Calculated properties

a mean-field microkinetic model on rev-vdW-DF2 (worse than guessing on published processes) run on thermal ALD growth of Mo on the Mo(111) surface by alternating pulses of CpMo(η3-allyl)(CO)2 and H₂O, doses: 10 Pa for 2 s then 100 Pa for 10 s, with 5 s purges (remark: this model missed its lab check; the precursor already loosens a ligand as it lands; the model has no sink for the precursor's carbon, so any that stays limits growth; saturation is unsure, as dense layers rebuild the surface; self-limited growth, with solid MoO2 favoured) finished: net Mo GPC at 300 °C = 2.7 atoms/nm²